Compound, Symmetry, Case, Theory, Remark, Result
bare Cu2O(111) surface, -, "ordered monolayer of the sulfonic acid C6H6O3S (R-SO3H → RSO3* + H*, R = phenyl, H* on a surface anion), 4.84 molecules per nm², 3 per cell", r²SCAN+rVV10 on rev-vdW-DF2 geometries, "this kind of calculation missed its lab check; such changes were mostly too negative; a non-stoichiometric surface may be more stable; not every molecule is bonded to the surface; protons moved, so the layer isn't quite the equation's product; includes a rearrangement of the surface", "change in work function on coating (the step in the vacuum level, with no band bending) 0.36 eV"
an N vacancy with added F near the interface of Si3N4 on Si(001), -, 0.3 Å into the amorphous Si3N4 from interface 1, r²SCAN, one site in one model; the defect moves or rebonds away from this site; includes a wider rearrangement of the stack; the same calculation in HSE06 missed its lab check, transition level above valence band of Si (+2/+1) 0.06 eV
O vacancy with added H near the interface of SiO2 on the polar faces of 4H-SiC, -, "2.6 Å into the amorphous SiO2 from interface 1, the Si face, (0001), of 4H-SiC against SiO2", HSE06, one site in one model; the passivant doesn't stay bonded at the defect; this method missed its lab check, isotropic C-13 hyperfine coupling of the atom with the most spin (charge state 0) 92.9 MHz
Cl-terminated Si(111) (one Cl per top-layer Si atom), -, "F atom (bonded to Si of the surface; F-surface Si 1.60 Å) of reacted F2 (split into 2 × F (on Si)), coverage 0.87 per nm²", r²SCAN on r²SCAN+rVV10 geometries, other products may be lower, "Bader charge of F (ground state) -0.84 e; Bader charge of F (with the core hole, counting its charge) -0.05 e; adsorbate's gain of Bader electrons with the core hole (which overstates the charge transfer) 0.21"
"bare CoSi2(111), ending in a Si-Co-Si trilayer", -, "ordered monolayer of the amine C6H7N (R-NH2 → RNH2*, R = phenyl), 3.28 molecules per nm², 2 per cell", rev-vdW-DF2, this kind of calculation missed its lab check; such changes were mostly too negative; not every molecule is bonded to the surface, change in work function on coating -1.61 eV
SiF3I adsorbed on Si-terminated HfSi(210) (axes b < c < a), -, -, optB88-vdW//rev-vdW-DF2, the same calculation in rev-vdW-DF2 missed its lab check, "adsorption energy (negative if bound) -0.77 eV; formation energy (against HF(g), SiH4(g), HI(g) and H2(g)) -5.37 eV"
"thermal ALD of RhAl on Al/Rh-terminated RhAl(110) from [RhCl(CO)2]2, then AlH3(N(CH3)3)", -, "doses: 10 Pa for 2 s then 100 Pa for 10 s, with 5 s purges", a mean-field microkinetic model on rev-vdW-DF2 (worse than guessing on published processes), "this model missed its lab check; growth from the precursor alone may be false; the model has no sink for the precursor's carbon, so any that stays limits growth; unlimited, CVD-like growth from an endless supply of gas, off the film's composition, with solid C favoured; the amount may depend on the film's assumed reach; the co-reactant alone keeps depositing its own metal", net Rh growth per cycle (400 °C) 170 atoms/nm²
amorphous In3GaZn2O8 with an amorphous HfO2 overlayer, -, Ga atom (bonded to 4 O at 1.85 to 1.89 Å and 1 F at 2.17 Å; bonded to the added F; 3.6 Å into the amorphous In3GaZn2O8 from the interface) at an O vacancy with added F (charge +1; 2.8 Å into the amorphous In3GaZn2O8 from the interface) in a stack, HSE06 ΔSCF, atoms' shifts narrowly missed their lab check; one small model of the interface, core-level Ga 2p binding-energy shift (relative to the mean line inside the amorphous In3GaZn2O8 without the defect) 0.76 eV
bare InP(110) surface, -, "surface In atom (bonded to 3 P, and to C of the adsorbate; level with the adsorbate-free surface's top heavy atom) beside the adsorbed product of the step ZnEt2 → ZnEt* + Et*, coverage 0.68 per nm²", HSE06 ΔSCF on r²SCAN+rVV10 geometries, "its lab check passed, but had no case like this; its calibration, in a metal, may not carry over; the product may have lower forms", "core-level In 3d5/2 binding energy (from the vacuum level of the adsorbate-free surface, calibrated to one measured line) 448.85 eV"
gaseous TaCl2(OH)⁻, -, "doublet, rearranged, anion of: dichloro(hydroxo)tantalum", ωB97X-D3(BJ), -, shortest Ta-Cl distance 2.370 Å; Ta-O distance 1.907 Å
beta-Ga2O3, C2/m, "Li(i)–N(O) pair, charge +1, spin 1/2, on the O site with 3 Ga at a mean 1.87 Å, about C1 symmetry, nucleus: O with 3 Ga at 1.81 to 1.94 Å, 2.94 Å from the atom with the most spin", HSE06, -, net p spin on the atom (in its PAW sphere) 0.019 electrons
ZnO, -, "v(Zn)–Ag(Zn) pair, charge -1, atom: O with 3 Zn at 1.88 to 1.89 Å, 2.2 Å from the defect", r²SCAN, -, Bader charge of O (ground state) -1.24 e; change in the Bader charge of O (from the perfect crystal) 0.03 e
zinc-blende CdS, F-43m, Re on Cd's site, r²SCAN, the spin is unsure, "unpaired electrons (charge +3) 2; unpaired electrons (charge +2) 1; unpaired electrons (charge +1) 0.0; local moment on the Re atom (charge +3, in its PAW sphere) 1.31 μB; local moment on the Re atom (charge +2, in its PAW sphere) 0.70 μB"
"hydrogenated amorphous silicon, with 10% H (modelled as H12Si108)", -, "reaction Si-H + CH3OH → Si-OCH3 + H2 of one molecule with one Si-H bond, at one 1.5 Å bond picked for a low transition state, with the attacked Si bonded to H at 1.50, Si at 2.35, Si at 2.45 and Si at 2.49 Å, and the leaving H to 1 Si", transition-state theory on r²SCAN+rVV10, not checked against measurements; a learned potential made the glass; other bonds change too; may be several orders of magnitude too high; no tunnelling or back reaction, "log10 of the rate constant in s⁻¹ (once the molecule is beside the bond, 25 °C) -15.7"
reaction Ir(CH2CHCHCH2)(Cp)* + H* → Ir(CH2CHCHCH2)* + CpH* on Ir(211) precovered with 5.5 H per nm², -, 1.82 nm² cell, harmonic transition-state theory on optB88-vdW//rev-vdW-DF2, "the same calculation in rev-vdW-DF2 missed its lab check on clean surfaces' barriers; the barrier may be far too high, as the path may not begin at the reactant's lowest pose; the barrier may be too low, as DFT didn't follow the whole path; a lower path may have been missed; DFT didn't follow the whole path; the saddle is mainly another motion than the bond's breaking; may be too fast, as any rise to the separated fragments isn't counted", "log10 of the forward rate constant in s⁻¹ (200 °C, per site at unit coverages) -11.3; log10 of the forward rate constant in s⁻¹ (300 °C, per site at unit coverages) -7.1; log10 of the forward rate constant in s⁻¹ (400 °C, per site at unit coverages) -4.2"
cubic diamond (C), -, "Sn(C)–Mg(C) pair, charge -1, spin 1/2, about C1 symmetry, nucleus: C with 3 C at 1.43 to 1.55 Å and 1 Mg at 1.82 Å, with the most spin", r²SCAN on HSE06 geometries, in a test radical the isotropic part was over 25% off the all-electron value, isotropic ¹³C hyperfine coupling a 176 MHz; axial ¹³C hyperfine coupling b (A∥ = a + 2b) 48.6 MHz